Calculations on Nb₄TaP₅ (space group P-6m2) (biaxial ε∥ = +2%, (0001) plane) with PET-MAD-S 1.6 (machine-learned potential) yield a strain energy Es of 10.90 meV atom⁻¹ and an avg. in-plane stress (+ = tension) of 5.384 GPa.